First-principles data

LiBiI4 [Imma, No. 74], under biaxial strain of +1% in the (001) plane, other dimensions fixed by DFT (r2SCAN) => ⟨d_NN⟩ 3.056 Å, shortest Bi–neighbor distance in the first coordination shell 3.067 Å, longest center-to-vertex distance in the Bi coordination polyhedron 3.129 Å
GeSi3 [R3m, No. 160] by PBE0 => calculated min. direct gap 2.497 eV
Pb8C7Ge [P3m1, No. 156] by rev-vdW-DF2 => volumetric mass density 9.230 g/cm³, ⟨d_NN⟩ 2.337 Å, lattice constant a 3.813 Å, lattice parameter c 25.93 Å, average distance from the Pb site to its first coordination shell 2.324 Å
IrPt2Ni5Si8 [Pm], +2.4% biaxial strain in the (001) plane by DFT (PBEsol) => electronic DOS in a window of about ±0.4 eV centered on the Fermi energy 0.277 states/eV per atom, energy difference ΔE with respect to the unstrained lattice 16.18 meV atom⁻¹, mean biaxial stress (tension positive) 7.970 GPa